At the transition-state theory on HSE06-D3(BJ)//r2SCAN+rVV10 level, the reaction O-H* + RuO4 → O-RuO3(OH)* on hydroxyl-covered (1̄11) face of monoclinic-phase HfO₂ with 2.3 singly coordinated and 2.3 bridging OH species per nm² (1.31 nm² surface unit cell, gas-phase pressure of 10 Pa) (remark: r2SCAN+rVV10 missed its lab check on sticking probabilities; a lower path may exist; other bonds change too; the adsorbed and transition states count from slightly different forms of the surface; the product can fall back, so it assumes a further step that takes 1 s; the reference surface relaxed to a lower form; the surface rearranged as it relaxed) shows a log10 of the site-normalised net rate (s⁻¹) at 150 °C, parallel reactions not considered of -5.7, a log10 of the site-normalised net rate (s⁻¹) at 250 °C, parallel reactions not considered of -7.2, a log10 of the site-normalised net rate (s⁻¹) at 350 °C, parallel reactions not considered of -8.2 and a log10 of the site-normalised net rate (s⁻¹) at 450 °C, parallel reactions not considered of -8.9.